First-principles data

CuAu-ordered GaAlAs2 (space group P-4m2), Cu_{Al} center, an ordered alloy | r2SCAN | nearest-neighbor Cu-As distance (charge state 0) 2.36 Å | Cu off-site displacement, q = 0 0.05 Å | nearest-neighbor Cu-As distance (charge state -1) 2.32 Å | Cu off-site displacement, q = -1 0.15 Å | nearest-neighbor Cu-As distance (charge state -2) 2.37 Å | Cu off-site displacement, q = -2 0.01 Å